First-principles data

Q: What does DFT (PBEsol) give for cubic aluminum in Fm3̄m, cubic?
A: The lattice constant a is 4.020 Å, the density is 2.759 g/cm³, the mean distance to the nearest neighbour is 2.842 Å and the mean distance from Al to its 12 nearest neighbours is 2.842 Å.
In the lab, it shows a = 4.04 Å and a density of 2.7 g/cm³ (fcc).